- ZrAgAl [Cmcm, #63], (0 0 1) slab, 10.8 Å film: DFT-LDA E_vac − EF 3.79 eV
- Ag7Al3 [Pmm2, #25], (1 1 0) slab, 7.1 Å film: hybrid DFT (HSE06) E_vac − EF 4.43 eV
- Sr2Pd2Bi3, (100) film, about 11 Å thick (on the ordered crystal's own axes), with Sb for the outermost Bi: vdW-DF-cx (remark: doubtful) E_vac − EF 3.25 eV
- HfPo [Fm-3m], (001) surface, 11.9 Å film: hybrid DFT (HSE06) E_vac − EF 3.48 eV
- Co4Pt3Pd2Ni [P4/mmm, #123], (1 1 0) slab, 7.5 Å film: DFT (r2SCAN) E_vac − EF 4.94 eV
- La2Co2Ge2N [C2/m, #12], (0 1 0) slab, 5.9 Å film: vdW-DF3-opt2 E_vac − EF 3.87 eV
- Pd5Zn6 [C2/m, #12], (0 1 0) slab, 12.8 Å film: SOGGA E_vac − EF 4.56 eV
- Zr2Ga [P63/mmc, #194], (11-20) slab, 9.6 Å film: GAM E_vac − EF 3.84 eV